When interstitial Mn in alpha-Ga2O3 (R-3c) is calculated with DD-RSH-CAM, the distance from the Mn atom to its nearest neighbour, O (charge +7) is 1.87 Å, the distance from the Mn atom to its nearest neighbour, O (charge +4) is 1.86 Å, the distance from the Mn atom to its nearest neighbour, O (charge +3) is 1.87 Å, the distance from the Mn atom to its nearest neighbour, O (charge +2) is 2.07 Å and the distance from the Mn atom to its nearest neighbour, O (charge +1) is 2.06 Å.